Calculated properties

crystal  case  theory  remark  result
reaction NH3* → NH2* + H* on Ru(10-15) precovered with 1.2 DMPD per nm²  1.69 nm² cell, dmpd: 2,4-dimethylpentadienyl  harmonic transition-state theory on optB88-vdW//rev-vdW-DF2  the same calculation in rev-vdW-DF2 missed its lab check on clean surfaces' barriers  log10 of the forward rate constant in s⁻¹ (200 °C) 3.9; log10 of the forward rate constant in s⁻¹ (300 °C) 5.4; log10 of the forward rate constant in s⁻¹ (400 °C) 6.4; log10 of the backward rate constant in s⁻¹ (300 °C, per site at unit coverages) 0.2
surface reaction MoO2F2(ads) + Al(ads) → MoO2F(ads) + AlF(ads) on Mo(110) bearing 14.3 preadsorbed Al per nm²  1.12 nm² cell  harmonic transition-state theory on rev-vdW-DF2  this method missed its lab check on clean surfaces' barriers; an adsorbed state may be short-lived; it may split as it lands; the path may rise further; only an estimate, as no saddle converged; may be too fast, as any rise to the separated fragments isn't counted; further bonds break past the saddle  log10 of the forward rate constant in s⁻¹ (200 °C, per site at unit coverages) 5.7; log10 of the forward rate constant in s⁻¹ (300 °C, per site at unit coverages) 7.1; log10 of the forward rate constant in s⁻¹ (400 °C, per site at unit coverages) 8.1
reaction Ir(cod)(Cp)* → Ir(cyclo[CCHCHCHCH])(cod)* + H* on Ir(211) precovered with 1.6 (Cp) per nm²  1.82 nm² cell, cod: 1,5-cyclooctadiene  harmonic transition-state theory on optB88-vdW//rev-vdW-DF2  the same calculation in rev-vdW-DF2 missed its lab check on clean surfaces' barriers; an adsorbate's ring lies on the surface, and has nearly left its metal; the barrier may be far too high, as the path may not begin at the reactant's lowest pose; may be too fast, as any rise to the separated fragments isn't counted  log10 of the forward rate constant in s⁻¹ (200 °C) 4.1; log10 of the forward rate constant in s⁻¹ (300 °C) 5.6; log10 of the forward rate constant in s⁻¹ (400 °C) 6.6
reaction RhCp(CO)2* → Rh(cyclo[CCHCHCHCH])(CO)2* + H* on Rh(211) precovered with 11.2 H per nm²  1.78 nm² cell  harmonic transition-state theory on r2SCAN+rVV10//rev-vdW-DF2  the same calculation in rev-vdW-DF2 missed its lab check on clean surfaces' barriers; an adsorbate's ring lies on the surface, and has nearly left its metal; the barrier may be too low, as DFT didn't follow the whole path; DFT didn't follow the whole path; the saddle is mainly another motion than the bond's breaking; the slab's lower magnetic state isn't used; may be too fast, as any rise to the separated fragments isn't counted  log10 of the forward rate constant in s⁻¹ (200 °C) 5.2; log10 of the forward rate constant in s⁻¹ (300 °C) 6.7; log10 of the forward rate constant in s⁻¹ (400 °C) 7.7
the reaction CH3OH* → CH3O* + H* on Al/Ru-terminated RuAl(110)  -  harmonic transition-state theory on optB88-vdW//rev-vdW-DF2  the same calculation in rev-vdW-DF2 missed its lab check on barriers  log10 of the forward rate constant in s⁻¹ (200 °C) 9.5; log10 of the forward rate constant in s⁻¹ (300 °C) 10.1; log10 of the forward rate constant in s⁻¹ (400 °C) 10.6; log10 of the backward rate constant in s⁻¹ (300 °C, per site at unit coverages) 0.9; log10 of the reaction probability per collision from the gas (300 °C) -0.4